BeGeAs2 (11-20) [#156], d_slab = 9.5 Å
functional: PBE
remark: doubtful: it includes the strain energy of another functional's geometry
E_surf: 0.61 J/m²

MgO [Fm-3m], (110) surface, 6.0 Å film
functional: r2SCAN
remark: doubtful: it includes the strain energy of another functional's geometry
E_surf: 2.41 J/m²
observed: MgO (Fm-3m): mean surface energy 1 J/m² (298 K)